B diffusion along the Σ17 (530)[001] symmetric tilt grain boundary in bcc W by DFT-r2SCAN (remark: this method missed its lab check) => segregation energy relative to the most stable site in bulk W (negative = favourable) -3.97 eV